First-principles data

Within PBEsol ΔSCF on r²SCAN+rVV10 geometries, a Ti atom (in C12H30N3Ti; bonded to 3 N, and to O of the surface) of the adsorbed product of the step O-H* + Ti(NEt2)4 → O-Ti(NEt2)3* + HNEt2 on hydroxylated (001) face of anatase-phase TiO2 bearing 4.7 terminal OH groups per square nanometer (surface concentration Γ = 0.78 nm⁻²) (remark: not checked against measurements; the real surface's full reconstruction is left out; the product may have lower forms; less sure for a transition metal in a compound) is found to have a core-level Ti 2p3/2 binding-energy shift (relative to Ti bonded to 4 N in gaseous Ti(NEt2)4) of 0.36 eV.
A surface Ti atom (bonded to H and 8 Si, and to B of the adsorbate; level with the adsorbate-free surface's top heavy atom) beside intact adsorbed BH3 on clean C54 TiSi2(001) surface (surface concentration Γ = 0.64 nm⁻²) was studied in r²SCAN ΔSCF on r²SCAN+rVV10 geometries (remark: its lab check passed, but had no case like this; the thin slab distorts; the surface is metastable, as it has a lower form; a bond of the surface opens), where its E_B(Ti 2p3/2) − E_B(substrate Ti 2p3/2) equals 0.62 eV, its initial-state contribution to the Ti 2p3/2 core-level shift relative to the substrate peak equals 0.96 eV and its Ti 2p3/2 final-state shift vs. the substrate line equals -0.34 eV.